First-principles data

* hexagonal MnNi5 (P-62m): r2SCAN real dielectric function ε1(633 nm) -11, ε2 at 633 nm 22
* rhombohedral PaTi6Sn4 (R-3m): r2SCAN N(EF) 0.62 per eV per atom
* monoclinic C8H4F4N2O4 (C2/c): r²SCAN+rVV10 shifted to the HSE06 gap optical absorption edge at 1 μm⁻¹ (direct transitions only) 4.02 eV, theoretical absorption edge offset above Eg 0.08 eV, optical absorption edge at 10 μm⁻¹ (direct transitions only) 5.05 eV, direct absorption coefficient at 589 nm 0.00 per μm, ideal solar cell efficiency for a 0.5 μm thick absorber with direct absorption only 0.0 %
* monoclinic K2PmSmS4 (P2/m): r²SCAN+rVV10 hole effective mass along [010] 0.65 mₑ, hole effective mass along [100] 0.66 mₑ, effective mass of holes along c* 3.3 mₑ
* Cs2PdI3Br (Amm2): r²SCAN+rVV10 distance to the convex hull 43 meV atom⁻¹, cohesive energy 2.87 eV per atom, calculated density 4.25 g/cm³, spin-orbit-corrected formation energy per atom -1.167 eV per atom
* trigonal Rb3Sc(BO3)2 (P-3m1): r2SCAN ab-plane effective electron mass 0.75 mₑ, effective mass of electrons along the crystallographic c axis 0.46 mₑ
* monoclinic CaAgGa (C2/m): r2SCAN Drude plasma energy ħΩ_p 3.98 eV, root-mean-square Fermi velocity 5.91 ×10⁵ m/s, resistivity–mean free path product (ρλ) 21.2 ×10⁻¹⁶ Ω m², minimum unscreened plasma frequency 3.02 eV, maximum plasma frequency 4.43 eV, ρ0λ along the best axis 17.6 ×10⁻¹⁶ Ω m²
* orthorhombic CuPt2RhO6 (Cmmm): r²SCAN+U O 2p orbital occupancy per atom 4.9, barycentre of the filled part of the O 2p band referenced to the Fermi energy -5.15 eV